DFT (PBEsol) gives 2H-YCuO2 in P63/mmc (+1.6% uniaxial strain along [0001]) (remark: doubtful: two programs disagree under PBEsol) a linear birefringence (e-ray index minus o-ray index) of -0.119.

HSE06 hybrid DFT gives Y6WO12 in R-3 a calculated lowest direct bandgap of 4.635 eV.